According to r2SCAN+rVV10, the band of the O-H stretch of weakly hydrogen-bonded OH bonded to Si (the higher in wavenumber of 2 such; 2 modes per cell) at the reacting site before the step O-SiMe3* + Si2Cl6 → O-Si(SiCl3)Cl2* + SiMe3Cl (earlier: SiMe3(NMe2) binds at O-H and loses NMe2 as HNMe2; SiCl3 = trichlorosilyl) on hydroxylated (101) face of α-cristobalite SiO2 with 4.9 OH nm⁻² present as single silanols (1.6 nm² surface cell) (remark: not checked against measurements) has an IR intensity per cell with the field normal to the surface of 1.6 km/mol.

According to PBEsol, the band of the Ga-O stretch of O bonded to Ga and Si (mixed with the Si-O stretch of O bonded to Ga and Si; one mode per cell) at the reacting site before the step O-H* + O-SiH3* → (O)2SiH2* + H2 (earlier: SiH3(NiPr2) binds at O-H and loses NiPr2 as HNiPr2) on amorphous InGaZnO4 with 6.9 OH per nm² (1.2 nm² cell) (remark: not checked against measurements; one small patch, and a learned potential made the glass) has an IR intensity per cell with the field normal to the surface of 2.5 km/mol.

At the PBEsol level, the band of the symmetric C-H stretch of CH3 bonded to C (one mode per cell) at the reacting site after the step ZnEt2 → ZnEt* + Et* on Ru(0001), with a quarter layer of O in hcp hollows (2×2) (1.0 nm² cell) (remark: not checked against measurements; the product may have lower forms) shows an IR intensity per cell with the field normal to the surface of 15 km/mol.

According to PBEsol, the band of the antisymmetric deformation of CH3 bonded to N (4 modes per cell) at the reacting site after the step SiMe3(NMe2) → SiMe3* + NMe2* on bare Si(100), with buckled dimers (p(2×2)) (1.2 nm² cell) (remark: not checked against measurements; the product may have lower forms) has an IR intensity per cell with the field normal to the surface of 4.3 km/mol.